(100) crystal plane of beta-phase ZrF4, as a surface, ligand transfer F* + GeCl4 → Cl* + GeFCl3, which hands Cl to a top Zr atom (originally bonded to 6 F), 1.54 nm² surface cell / r²SCAN+rVV10 / QTAIM charge of the reacting Zr atom in the transition state: 2.87 e / QTAIM charge of the reacting F atom in the transition state: -0.74 e / QTAIM charge of the reacting Ge atom in the transition state: 2.03 e / QTAIM charge of the reacting Cl atom in the transition state: -0.54 e
hydroxylated monoclinic ZrO2(-111) facet bearing 4.5 bridging OH groups per square nanometer, reaction EtOH → OEt* + H* (by O-H scission; EtOH = ethanol), 1.33 nm² supercell / r²SCAN+rVV10 / Bader net atomic charge of the reacting Zr at the saddle point: 2.67 e / Bader net atomic charge of the reacting H at the saddle point: 0.64 e